| Formula | Case | Method | Remark | Result |
|---|---|---|---|---|
| bare (110) face of InP | Cl atom (in Cl3Si; bonded to Si; one of 3 alike) of reacted SiCl4 (split into Cl3Si (on P) and Cl (on In)), adsorption density 0.68 nm⁻² | r2SCAN+rVV10 | other products may be lower | bond length Cl-Si 2.07 Å; height above the adsorbate-free surface's top heavy atom 1.6 Å |
| pristine aluminum (111) substrate | Cl atom (in Cl2HSi; bonded to Si, and to Al of the surface) of reacted SiHCl3 (split into Cl2HSi (on Al) and Cl (on Al)), adsorption density 0.91 nm⁻² | r2SCAN+rVV10 | other products may be lower | bond length Cl-Si 2.19 Å; bond length Cl-Al (to the surface) 2.60 Å; height above the adsorbate-free surface's top heavy atom 2.7 Å |
| hydroxylated (001) surface of anatase TiO2 with 4.7 terminal OH groups per nm² | Cl atom (bonded to Si, and to Ti of the surface; one of 2 alike) of intact adsorbed SiHCl3, adsorption density 0.78 nm⁻² | r2SCAN+rVV10 | the real surface's full reconstruction is left out | bond length Cl-Si 2.29 Å; bond length Cl-Ti (to the surface) 2.51 Å; height above the adsorbate-free surface's top heavy atom 0.8 Å |